## Al1 Fe3 Ga1 (R-3m, #166)
DFT-r2SCAN results
formation energy of the most stable exchange antisite pair: -0.04 eV

## orthorhombic MgSiN2 (Pna2_1, #33)
DFT-r2SCAN results
formation energy of the most stable exchange antisite pair: 3.18 eV